Calculated properties

| Formula | Case | Method | Remark | Energy relative to C on the surface [eV] |
|---|---|---|---|---|
| subsurface C interstitial at the Al-terminated NiAl(100) surface | C in its lowest-energy position at depths up to 2.15 Å, 1.5 atoms nm⁻² | r²SCAN+rVV10 on rescaled rev-vdW-DF2 geometries | the same calculation in rev-vdW-DF2 missed its lab check on pure metals; a host atom moved far off its site; metastable, as a structure with a displaced host atom lies lower | 2.49 |